Calculated properties

Within DFT-r2SCAN, Cu3In2(PO4)4 (space group P21/c) is found to have a rms displacement at 298 K (P, a) of 0.070 Å, a rms displacement at 298 K (P, b) of 0.066 Å, a rms displacement at 298 K (P, c) of 0.070 Å, a rms displacement at 298 K (O, a) of 0.089 Å, a rms displacement at 298 K (O, b) of 0.090 Å and a rms displacement at 298 K (O, c) of 0.089 Å.